compound	space group	method	remark	E_form [eV per atom]
CoCu5Sn6	P-3m1	r²SCAN+rVV10	doubtful: it includes the strain energy of another functional's geometry	0.01
Fe₁₁Mn₆Pr₂B₃	R-3m	PBE	-	0.05